single copper adatom on Ta(110) whose surface layer is a quarter Ir by r²SCAN+rVV10 (remark: not checked against measurements; the added element's arrangement is assumed) => lowest-barrier direction's hop activation energy 0.525 eV
In-substituted perovskite SrTiO₃ (1 In_Ti + 1 H_i per 8 f.u.), space group P1, fully optimized lattice, most stable atomic arrangement found by r²SCAN+rVV10 (remark: not checked against measurements) => maximum displacement d_max of O from its ideal site 0.63 Å, average length of the bonds to hydrogen 0.990 Å, shortest nearest-neighbour bond length at H sites 0.990 Å, effective number of nearest neighbors around H 1